1. (100) Y4ScS4 surface [#87], 8.4 Å thin film: HISS E_vac − E_F 2.26 eV
2. (100) V10Mo surface [#12], 15.9 Å thin film: DFT-LDA E_vac − E_F 3.92 eV
3. (10-10) SrIn5 surface [#191], 13.4 Å thin film: r²SCAN+rVV10 E_vac − E_F 4.09 eV
4. (100) Au4In2SnSb surface [#139], 8.4 Å thin film: HISS (remark: doubtful) E_vac − E_F 4.42 eV
5. Ni2Al5, film, in (001) orientation,, approx. thickness 10 Å, Ti instead of the outermost Al: DFT (r2SCAN) E_vac − E_F 3.87 eV
6. (100) Ta4N5 surface [#87], 6.8 Å thin film: DFT (PBEsol) E_vac − E_F 3.03 eV
7. (11-20) HfTi3Bi2P2 surface [#156], 7.3 Å thin film: r²SCAN+D3(BJ)+SOC E_vac − E_F 4.21 eV
8. (100) BaRuP surface [#129], 4.0 Å thin film: DFT (r2SCAN) E_vac − E_F 3.48 eV
9. Nb4NiP [P4/mcc], (101) surface, 3.8 Å film: hybrid DFT (HSE06) E_vac − E_F 3.94 eV
10. (001) Ta3Ga2N surface [#213], 7.0 Å thin film: r²SCAN+rVV10 E_vac − E_F 4.04 eV
11. (010) HfTi4N5 surface [#71], 6.4 Å thin film: DFT (PBEsol) E_vac − E_F 2.78 eV
12. (111) Y6Al2C surface [#225], 5.5 Å thin film: DFT (PBEsol) E_vac − E_F 3.63 eV
13. (100) Au4Cu4In surface [#87], 8.0 Å thin film: HISS E_vac − E_F 4.51 eV
14. CoNi4Si10 [I4/m], (100) surface, 8.5 Å film: DFT (r2SCAN) E_vac − E_F 4.84 eV
15. Ti2GaGe3 [Amm2], (110) surface, 7.7 Å film: OFR2 E_vac − E_F 4.26 eV
16. BaLaPd2Ga2, (11-20) film, about 9 Å thick, with Al for the outermost Ga: DFT (PBEsol) E_vac − E_F 3.04 eV
17. Ta2VC2 [R-3m], (11-20) surface, 6.1 Å film: HISS+SOC E_vac − E_F 3.51 eV
18. FeNbGe2 [P4/nmm], (100) surface, 7.2 Å film: hybrid DFT (HSE06) (remark: doubtful) E_vac − E_F 4.37 eV
19. NbAu4 [I4/m], (110) surface, 4.5 Å film: hybrid DFT (HSE06) E_vac − E_F 4.82 eV
20. Sc2NiAl, film, in (110) orientation,, approx. thickness 9 Å, In instead of the outermost Al: hybrid DFT (HSE06) (remark: doubtful: this k-mesh is coarse for a metal) E_vac − E_F 3.79 eV
21. KAgF5, film, in (100) orientation,, slab thickness of about 13 Å, indexed in the ordered cell, F atoms nearest the surface replaced with Br: HISS E_vac − E_F 8.40 eV
22. LaPtRhGe2, (100) film, about 8 Å thick (on the ordered crystal's own axes), with Ni for the outermost Pt: hybrid DFT (HSE06) E_vac − E_F 3.94 eV
23. RhAlCl6, Ni substituting for Rh in a sheet, 1 in 4: DFT (PBEsol) E_vac − E_F 6.52 eV
24. (110) IrPtSi surface [#216], 8.0 Å thin film: HISS+SOC E_vac − E_F 5.20 eV